Simulation summary

tetragonal Zr5AgIn4 (space group P4/mmm, #123) by DFT-r2SCAN → a-axis lattice constant 3.138 angstrom, unit-cell edge length c 21.80 angstrom, crystal density 7.912 g/cm3, average nearest-neighbor distance 3.093 angstrom, shortest interatomic contact 3.002 angstrom
Nb2Si25C27 (space group I-4m2), middle pair by DFT-r2SCAN → minimum Nb–Nb separation 4.428 angstrom